Calculated properties

revTPSS predicts that Ba10CaLa (I4/mmm, #139) (remark: doubtful: it includes the strain energy of another functional's geometry) has an E_mix (ref. Ba5Ca and Ba5La, both P4/mmm) of -2.199 meV atom⁻¹.